Computed values

amorphous Al2O3 with 7.2×10¹⁴ OH/cm², octylphosphonic acid adsorbed, slab cell with a surface area of 2.22 nm²
functional: r2SCAN+rVV10
remark: not checked against measurements; includes a surface proton's move; one patch of a glass that a learned potential made; the slab has a lower form
molecular adsorption energy (negative if bound): -2.93 eV

Co at the Σ3 (111)[1-10] symmetric tilt grain boundary (coherent twin) in fcc Cu, substituting for Cu, 1.51 solute atoms per nm²
functional: PBEsol + Landauer transport
remark: the same calculation in r2SCAN missed its lab check on pure metals' clean boundaries; the solute hardly binds there; the solute's site lies off the boundary plane; the functionals differ widely on the added resistance; what a magnetic solute adds depends strongly on the functional; may not be converged
segregation-induced change in GB specific resistance: 0.132 fΩ m²
AR: 0.158 fΩ m²
mean electron reflectivity: 15.0 %
area-normalised Landauer conductance, G/A: 0.9476 ×10¹⁵ S/m²

diamond cubic Si (space group Fd-3m), Zn on Si's site next to interstitial H, charge 0, spin 1/2, about C1 symmetry, nucleus: Zn with 1 H at 1.75 Å and 3 Si at 2.33 to 2.39 Å, part of the defect, 2.39 Å from the atom with the most spin
functional: DD-PBE0 on HSE06 geometries
remark: probably depends on the cell's size
net unpaired spin inside the atomic Voronoi polyhedron: 0.090 electrons

H at a subsurface interstitial site of Pd(111), H in its lowest-energy position at 2.15–4.3 Å depth, 1.7 atoms nm⁻²
functional: r2SCAN+rVV10 on rescaled rev-vdW-DF2 geometries
remark: the same calculation in rev-vdW-DF2 missed its lab check on pure metals
H solution energy relative to half a gas-phase H2 molecule (negative if exothermic): -0.10 eV
energy relative to adsorbed H: 0.60 eV

gas-phase dissociative ionization e⁻ + GeMe3(OAc) → GeMe3 + OAc⁺ (rearranged) + 2 e⁻
functional: PBE0-D3(BJ)//ωB97X-D3(BJ)
remark: not checked against measurements
0 K thermochemical limit for the reaction: 12.09 eV

wurtzite AlN, Ga(i), lowest-energy structure on the migration pathway
functional: PBEsol
remark: a rival form or path lies close; not checked against measurements
algebraically smallest eigenvalue of Pij, the elastic dipole tensor, in the +1 charge state with EF at the valence-band edge (positive if the crystal expands): 9.1 eV
second-largest principal value of the elastic dipole tensor Pij at q = +1 with the Fermi level at the valence band edge (positive sign for expansion): 16.6 eV
largest principal elastic dipole component, q = +1, Fermi level referenced to and set at the VBM (positive sign for lattice dilation): 36.6 eV

elementary step NH2NH* → NHNH* + H* on F-covered Ir(111) with 13.6 preadsorbed F atoms per nm², lateral cell area: 1.03 nm²
functional: r2SCAN+rVV10//rev-vdW-DF2
remark: the same calculation in rev-vdW-DF2 missed its lab check on clean surfaces' barriers; the barrier may be too high, as the path starts above the reactants' lowest state
forward barrier Ea,fwd, referenced to the adsorbed reactant: 1.37 eV
reverse Ea relative to isolated adsorbed products: 1.07 eV
ΔΔE_TS (covered − clean, each vs. gas phase): -1.16 eV

amorphous mixed oxide of indium, gallium and zinc in the atomic proportions 4:2:3, O atom (bonded to 2 In and 1 Ga at 1.90 to 2.11 Å), quenched structure 2, no defects
functional: r2SCAN
remark: such values missed their lab check; a learned potential made the glass
¹⁷O C_Q: 6.14 MHz
η (EFG): 0.17

reaction CH* → C* + H* on Mo/N-terminated β-Mo2N(001)
functional: optB88-vdW//rev-vdW-DF2
remark: not checked against measurements
reaction energy for separately adsorbed reactants and products: -0.16 eV

an isolated pair of neutral Mg and Sc atoms, lowest electronic state found, relative to the separate atoms
functional: scalar-relativistic Hartree-Fock
remark: not checked against measurements
pair interaction energy at an interatomic distance of 0.15 Å: 9032.6 eV
pair interaction energy at an interatomic distance of 0.2 Å: 5189.0 eV
pair interaction energy at an interatomic distance of 0.25 Å: 3255.6 eV
pair interaction energy at an interatomic distance of 0.3 Å: 2206.0 eV
pair interaction energy at an interatomic distance of 0.35 Å: 1586.1 eV
pair interaction energy at an interatomic distance of 0.4 Å: 1140.5 eV

gas-phase reaction [Y(NEt2)3]2 → 2 Y(NEt2)3
functional: PBE0-D3(BJ)
remark: not checked against measurements
dissociation enthalpy ΔH at 298 K: 215.9 kJ mol⁻¹
ΔS(298 K, 1 bar) for the reaction: 214 J/(mol K)

amorphous SiO2 with 4.1×10¹⁴ OH/cm², reaction Si(nBu)(OH)3 → C4H11O3Si* + H* (by O-H scission, opening one of the surface's Si-O bonds; Si(nBu)(OH)3 = butyltrihydroxysilane), slab cell with a surface area of 1.45 nm²
functional: ωB97M-V//r2SCAN+rVV10
remark: r2SCAN+rVV10 missed its lab check on barriers; one patch of a glass that a learned potential made; the slab has a lower form
activation barrier from the adsorbed state: 0.99 eV
apparent activation energy relative to the separated reactants: -0.39 eV

reaction Al(CH3CH(CH2)CH3)3Cl* + ScCp2* → Sc(CH3CH(CH2)CH3)Cp2* + Al(CH3CH(CH2)CH3)2Cl* on Al/Sc-terminated Al3Sc(111)
functional: optB88-vdW//rev-vdW-DF2
remark: the same calculation in rev-vdW-DF2 missed its lab check
activation barrier with respect to the separately adsorbed reactants: 1.38 eV

amorphous mixed oxide of indium, gallium and zinc in the atomic proportions 1:1:4, O atom (bonded to 1 In, 1 Ga and 2 Zn; 3.74 Å from the defect) at interstitial H (charge -1; as a hydroxyl; nearest metals Zn at 2.4 Å, Zn at 2.5 Å, Ga at 2.5 Å, Ga at 2.8 Å and In at 3.2 Å)
functional: LAK on r2SCAN geometries
remark: such values missed their lab check; a learned potential made the glass; it may ionize in a larger cell; metals trap two of the electrons, and in HSE06 such forms are almost never as stable as charge +1; includes a lasting rearrangement of the glass
¹⁷O C_Q: 1.94 MHz

amorphous In-Ga oxide (In:Ga = 1:2), In atom (with a share of the trapped electrons; neighbours O at 2.21, 2.32 and 2.37 Å; H at 2.26 Å; nearest metal Ga at 3.14 Å; 2.02 Å from the defect) at an O vacancy holding one H (charge -1; as H on metal; the missing O was bonded to 1 In and 3 Ga; nearest metals In at 2.0 Å, Ga at 2.1 Å, Ga at 2.2 Å, Ga at 2.4 Å and Ga at 3.2 Å)
functional: HSE06 ΔSCF on r2SCAN geometries
remark: not checked against measurements; a learned potential made the glass; metals trap two of the electrons, and in HSE06 such forms are almost never as stable as charge +1; without the cell's charged background, about 0.2 eV higher per unit of positive charge
ΔEB(In 3d) with respect to the pristine-film In average: -0.52 eV

gas-phase dissociative ionization e⁻ + PH(OMe) → P(OMe) + H⁺ + 2 e⁻
functional: PBE0-D3(BJ)//ωB97X-D3(BJ)
remark: not checked against measurements
0 K thermochemical limit for the reaction: 16.68 eV